Calculated properties

the study of a defect in HSE06 (with r²SCAN's lattice and size correction) run on Li2Be2O3 in P43212, F on O's site finished: dopant donor ionisation energy from the conduction-band edge calculated with HSE06 = 1.27 eV, acceptor transition level of the defect above the valence band maximum (HSE06) = 6.48 eV, HSE06 energy separation between the deepest defect level and the nearest band edge = 1.27 eV
the study of a defect in HSE06 (with r²SCAN's lattice and size correction) run on monoclinic LaTaO₄ in P2₁/c, monoclinic, zirconium substitutional on lanthanum finished: dopant donor ionisation energy from the conduction-band edge calculated with HSE06 = 0.07 eV, HSE06 energy separation between the deepest defect level and the nearest band edge = 0.64 eV
the study of a defect in HSE06 (on r²SCAN's structures) run on Nd1 O6 Sb1 Si1 in P312, trigonal, fluorine substitutional on oxygen (remark: 4f levels left out) finished: dopant donor ionisation energy from the conduction-band edge calculated with HSE06 = 1.56 eV, acceptor transition level of the defect above the valence band maximum (HSE06) = 4.25 eV, HSE06 energy separation between the deepest defect level and the nearest band edge = 1.56 eV
a hydrogen-like model (on r²SCAN+rVV10's band mass) run on scheelite-type AgReO₄, cadmium substitutional on silver (remark: a hydrogen-like estimate) finished: dopant donor ionisation energy from the conduction-band edge calculated with HSE06 = 0.23 eV, HSE06 energy separation between the deepest defect level and the nearest band edge = 0.23 eV
a hydrogen-like model (on r²SCAN's band mass) run on gahnite (ZnAl₂O₄), fluorine substitutional on oxygen (remark: a hydrogen-like estimate) finished: dopant donor ionisation energy from the conduction-band edge calculated with HSE06 = 0.07 eV, HSE06 energy separation between the deepest defect level and the nearest band edge = 0.07 eV
the study of a defect in HSE06 (with r²SCAN+rVV10's lattice and size correction) run on Al1 B2 Bi1 O6 in C2, monoclinic, silicon substitutional on boron finished: dopant donor ionisation energy from the conduction-band edge calculated with HSE06 = 1.40 eV, acceptor transition level of the defect above the valence band maximum (HSE06) = 4.25 eV, HSE06 energy separation between the deepest defect level and the nearest band edge = 1.40 eV
the study of a defect in HSE06 (with r²SCAN's lattice and size correction) run on Ge1 Li1 N3 Si1 in Cc, monoclinic, magnesium substitutional on lithium finished: dopant donor ionisation energy from the conduction-band edge calculated with HSE06 = 0.59 eV, acceptor transition level of the defect above the valence band maximum (HSE06) = 4.87 eV, HSE06 energy separation between the deepest defect level and the nearest band edge = 0.59 eV